Formula & Space group & System & Theory & Remark & Result \\
\hline
As dangling bond (backed by two Ga) with added H near the interface of Al2O3 on As-terminated GaAs(001) & - & interface 1 (Al$_{2}$O$_{3}$ on the upper As-terminated GaAs(001) face), 0.7 Å into the GaAs & DFT-HSE06 & one site in one model; a lower structure may be missing; not checked against measurements & hydrogen binding energy (positive when bound, relative to the free atom) for a charge-conserving reaction at q = 0 2.84 eV; H binding energy E$_{b}$ (free-atom reference, E$_{F}$ at the GaAs VBM, positive = bound) 1.79 eV; E$_{b}$ vs. free H atom (E$_{F}$ = E$_{v}$ + E$_{g}$/2 in GaAs, > 0 if bound) 2.41 eV; energy released on binding a free H atom with the Fermi level at the bottom of the GaAs conduction band 2.26 eV \\
hydroxylated monoclinic ZrO2(-111), with 4.5 bridging OH per nm² & - & reaction O-H* + O-Hf(C5H5)(NMe2)2* → (O)2Hf(C5H5)(NMe2)* + HNMe2 (later ligand exchange; following O-H* + HfCp(NMe2)3 → O-Hf(C5H5)(NMe2)2* + HNMe2; the grafted Hf is bonded to two O of the surface), 1.33 nm² cell & transition-state theory on rev-vdW-DF2//r²SCAN+rVV10 & r2SCAN+rVV10 missed its lab check on barriers & log10 of the rate coefficient for crossing the barrier, in s⁻¹, at 100 °C 8.3; log10 of the rate coefficient for crossing the barrier, in s⁻¹, at 200 °C 9.1; log10 of the rate coefficient for crossing the barrier, in s⁻¹, at 300 °C 9.6; log10 of the rate coefficient for crossing the barrier, in s⁻¹, at 400 °C 10.0 \\
non-polar Pbcn phase of HfO$_{2}$ & - & epitaxially strained to the (001) plane of the polar phase at 0% biaxial strain, in its own lowest-energy orientation & HSE06 on r²SCAN+rVV10 geometries & not checked against measurements & computed E$_{gap}$ 6.45 eV \\
one He atom on free-standing monolayer h-BN with a four-atom hole (one N and its three neighbours) whose 6 rim atoms are replaced by O & - & - & HSE06-D3(BJ) on r²SCAN+rVV10 geometries & r2SCAN+rVV10 missed its lab check on the few such cases measured; partly strain, at r2SCAN+rVV10's lattice constant & permeation transition-state energy relative to the gas phase 0.103 eV; penetration barrier relative to the physisorption minimum 0.128 eV \\
rutile titanium(IV) oxide & - & point defect $\mathrm{Mo_{i}}$ & DFT-HSE06 & a lower state may be missing; the guest may have taken a host atom's site; less sure for a partly filled d or f shell; an unsure finite-size correction; the host's gap is unsure; this method missed its lab check & transition level ε(6+/5+) measured from the VBM 2.35 eV; transition level ε(6+/5+) measured down from the CBM 1.05 eV \\
SiHI$_{3}$ adsorbed at the Si-terminated (011) face of MnP-structured RhSi, with axes b < a < c & - & - & optB88-vdW//rev-vdW-DF2 & the same calculation in rev-vdW-DF2 missed its lab check on binding energies; some starts fell apart, so it may be short-lived & harmonic Gibbs free energy of adsorption at 10 Pa and 200 °C 0.36 eV; harmonic Gibbs free energy of adsorption at 10 Pa and 300 °C 0.62 eV; harmonic Gibbs free energy of adsorption at 10 Pa and 400 °C 0.89 eV \\
rutile MgF2 & P42/mnm & N on F's site & DFT-r2SCAN & - & nearest-neighbour distance d$_{NN}$ of N (neighbour: F), charge +2 1.48 Å; off-center distance of the N dopant, charge state +2 1.56 Å \\
AlN(0001) with 0.75 ML NH$_{2}$ + 0.25 ML NH$_{3}$ on the surface Al atoms & - & reaction N-H* + butanal → N-(butanal·H)*, 10 Pa gas pressure, 1.00 nm² cell & transition-state theory on ωB97M-V//r²SCAN+rVV10 & r2SCAN+rVV10 missed its lab check on sticking probabilities; a lower, reacted state exists; the polar slab has an unscreened field; the product can fall back, so it assumes a further step that takes 1 s & log10 of the net rate per site in s⁻¹ at 150 °C, ignoring competing reactions -16.5; log10 of the net rate per site in s⁻¹ at 250 °C, ignoring competing reactions -16.2; log10 of the net rate per site in s⁻¹ at 350 °C, ignoring competing reactions -16.1; log10 of the net rate per site in s⁻¹ at 450 °C, ignoring competing reactions -15.9 \\
gas-phase electron-impact dissociative ionization Mo(CO)5(N2) + e⁻ → N2⁺ + Mo(CO)5 + 2e⁻ & - & - & B2GP-PLYP-D3(BJ)//ωB97X-D3(BJ) & not checked against measurements & thermochemical onset at 0 K 16.50 eV \\
non-crystalline SiO$_{2}$ with 4.1 surface OH groups per square nanometer & - & trimethoxy(propyl)silane adsorbed, in-plane cell area 1.45 nm² & transition-state theory on r²SCAN+rVV10 & not checked against measurements; one patch of a glass that a learned potential made; the slab has a lower form & Arrhenius parameter E$_{a}$ of molecular desorption at 250 °C 1.31 eV; log10 of the pre-exponential factor for molecular desorption in s⁻¹ at 250 °C 20.5; log10 of the molecular desorption rate constant in s⁻¹ at 150 °C 4.8; log10 of the molecular desorption rate constant in s⁻¹ at 250 °C 7.8; log10 of the molecular desorption rate constant in s⁻¹ at 350 °C 9.9; log10 of the molecular desorption rate constant in s⁻¹ at 450 °C 11.3 \\
solid W(C5H12N2S)(CO)5 (C5H12N2S has SMILES CN(C)C(=S)N(C)C) & - & 4 formula units per primitive cell of the P21/c molecular crystal & r²SCAN+rVV10//rev-vdW-DF2 & the same calculation in rev-vdW-DF2 missed its lab check on differences between like compounds; melting and decomposition are ignored & log10 of the vapor pressure in Pa at 25 °C -5.8; log10 of the vapor pressure in Pa at 100 °C -1.0; log10 of the vapor pressure in Pa at 150 °C 1.3; log10 of the vapor pressure in Pa at 200 °C 3.1; sublimation temperature at 1 Torr vapor pressure 445 K \\
3C-carborundum & - & ($\mathrm{N_{C}}$–$\mathrm{V_{Si}}$) defect complex, 3C, charge state 0, S = 3/2, approx. C_3v symmetry & r²SCAN on HSE06 geometries & a state with opposed spins is lower; not HSE06's ground state & net spin magnetization summed over all C sites 2.81 electrons; net spin magnetization summed over all N sites 0.07 electrons; net spin magnetization summed over all Si sites 0.12 electrons \\
zinc-doped GaAs (F-43m) with a dopant concentration of 6.9×10²⁰ atoms/cm³ (3.12% of the gallium replaced) & - & neutral dopants arranged periodically, fixed undoped r2SCAN cell, without spin-orbit interaction & LAK on r²SCAN geometries & not checked against measurements & rms hole–impurity matrix element times supercell volume at momentum transfer 0.55 Å⁻¹, 0.27 eV from the band edge 46 eV Å³ \\
aqueous-phase Si-N cleavage by HF + HCl in Si(NH$_{2}$)$_{2}$F-NHSiH$_{3}$ (SiN cluster model) & - & 3 additional explicit water molecules, 1 M preassociated etchant, associative pathway & r²SCAN-D4/SMD//B3LYP-D4 & this method missed its lab check; the change with temperature is unreliable; probably overstates the barrier, as another protonated group would leave first; ωB97M-V's Si-N barriers are far below those from measured etch rates & base-10 logarithm of the per-bond Eyring rate in s⁻¹ at 80 °C and a pre-associated etchant concentration of 1 mol L⁻¹ 8.5 \\
MoC & P-6m2 & Co on Mo's site & DFT-r2SCAN & - & q$_{Bader}$(Co) 0.55 e; Co site moment, m(Co) 0.0 μB; trace of the relaxation volume tensor -3.7 Å^3; shortest Co-C interatomic distance 2.18 Å; shortest Co-Mo interatomic distance 2.78 Å \\
the reaction IrF* + H* → Ir* + HF* on Ir(111) & - & - & harmonic transition-state theory on rev-vdW-DF2 & this method missed its lab check on barriers; the saddle is only one stage's, and another may be higher; DFT didn't follow the whole path & log10 of the forward rate constant in s⁻¹ at 200 °C, per site at unit coverages -2.9; log10 of the forward rate constant in s⁻¹ at 300 °C, per site at unit coverages -0.2; log10 of the forward rate constant in s⁻¹ at 400 °C, per site at unit coverages 1.8; lg(k$_{rev}$/s⁻¹) at 300 °C, site-normalised, unit coverages 11.5 \\
gaseous ZrCl3(SMe)⁺ & - & doublet, cation of: trichloro(methanethiolato)zirconium & ωB97X-D3(BJ) & - & energy of zero-point vibrations 1.142 eV \\
polar Pca2₁ phase of ZrO$_{2}$ with 3.12 cat.% Ca and compensating vacancies on 1.56% of O sites & - & (001) layer biaxially strained by -3%, one Zr$_{31}$CaO$_{63}$ quasirandom cell, no configurational averaging & DFT-r2SCAN & not checked against measurements & average clamped static dielectric constant 23.6; out-of-plane static relative permittivity of the film, strain-clamped 27.6; mean optical dielectric constant 4.98; static dielectric constant along the long a axis at fixed strain 19.9; ε$_{22}$^S (static) 23.4; static dielectric tensor component ε$_{33}$ at fixed strain, with 3 along the polar axis c 27.6 \\
the gas-phase dissociative electron attachment e⁻ + SiH2ClI → SiH2I + Cl⁻ & - & - & r²SCAN-D4//ωB97X-D3(BJ) & not checked against measurements & thermochemical onset at 0 K 0.89 eV \\
atomic Cl adsorbed on hydroxylated bixbyite In2O3(111), with 3.4 bridging OH per nm² & - & surface coverage 0.56 /nm² & RPBE-D3//r²SCAN+rVV10 & not checked against measurements; a self-trapped state could be lower; the gap nearly closes, so it's sensitive to the cell and method & energy of adsorption, negative when adsorption is favorable -1.33 eV; adsorption energy E$_{ads}$, with ½ E(Cl$_{2}$) as the adsorbate reference -0.03 eV \\
SiCl$_{3}$N(CH$_{3}$)$_{2}$(a) → N(CH$_{3}$)$_{2}$(a) + SiCl$_{3}$(a) at the Si-terminated MoSi$_{2}$(112) surface, tetragonal polymorph & - & - & RPBE//rev-vdW-DF2 & a lower path, on which other bonds change too, may exist; only an estimate, as no saddle converged; the reactant is unbound in this method, so this means little & intrinsic activation energy of the surface step, from the adsorbed reactant 0.94 eV \\
β-gallium sesquioxide & C2/m, No. 12 & ($\mathrm{V_{Ga}}$–$\mathrm{H_{i}}$) defect complex, q = -1, 4-coordinate Ga site, point group Cs & PBEsol at r²SCAN's lattice & - & H-O bond distance at the defect site 0.991 Å; d(H···O) from the defect H to the closest acceptor it faces 2.115 Å \\
the aqueous conversion of [Cu(H2PO4)(H2O)3] (roughly tetrahedral, singlet, ligand bound by 1 phosphoryl O, protonated at phosphoryl O ×2) to [Cu(H2PO4)(H2O)] (linear, singlet, ligand bound by 1 phosphoryl O, protonated at phosphoryl O ×2) & - & balanced by liquid water; ligand, in any protonation state: phosphate & LC-ωPBE-D3(BJ)/SMD//B3LYP-D4 with no outer waters & not checked against measurements & ΔG⦵ at 25 °C -20.8 kJ/mol \\
cubic Y$_{3}$AlC & Pm$\bar{3}$m, No. 221 & DFT-r2SCAN optimised crystal structure & r²SCAN+SOC + Boltzmann transport with a constant mean free path & the same calculation in r2SCAN missed its lab check; its Fermi surface is small, so slight doping could change this greatly & apparent charge-carrier density from the modulus of the mean Hall constant at 295 K 0.0447 ×10²² cm⁻³; Hall mobility at 295 K divided by the mean free path in nm 6.36 cm²/(V s) \\